Calculated properties

PdNi2BiIn6 (space group Pm); GGA-PBEsol; N(E) within ~0.2 eV of E_F: 0.461 states/eV per atom
MgAlInSiO6 (space group R3); MVS; electron band mass: 0.38 m₀